monoclinic hafnia (P2_1/c, no. 14), Mo atom occupying a Hf lattice site (Mo_{Hf}), charge -1, spin 3/2, about C1 symmetry, nucleus: Hf with 7 O at 2.05 to 2.24 Å, 3.16 Å from the atom with the most spin; HSE06 (remark: hardly checked against measurements for such a metal; the isotropic part lacks core polarization); principal component of A(¹⁷⁷Hf) with the smallest absolute value 7.23 MHz; ¹⁷⁷Hf A-tensor eigenvalue of intermediate magnitude 7.58 MHz; principal component of A(¹⁷⁷Hf) with the largest absolute value 7.91 MHz
HfZrO4 (Pc), C on O's site next to a vacancy of O, polar orthorhombic phase, Hf and Zr in alternate (001) planes, charge +1, spin 1/2, on the O site with 2 Hf and 2 Zr at a mean 2.19 Å and the O site with 2 Hf and 2 Zr at a mean 2.19 Å, about C1 symmetry, nucleus: Hf with 7 O at 2.03 to 2.26 Å, 4.45 Å from the atom with the most spin; HSE06 (remark: this charge is never the stable one; the isotropic part lacks core polarization); principal component of A(¹⁷⁷Hf) with the smallest absolute value 15.4 MHz; ¹⁷⁷Hf A-tensor eigenvalue of intermediate magnitude 15.6 MHz; principal component of A(¹⁷⁷Hf) with the largest absolute value 19.6 MHz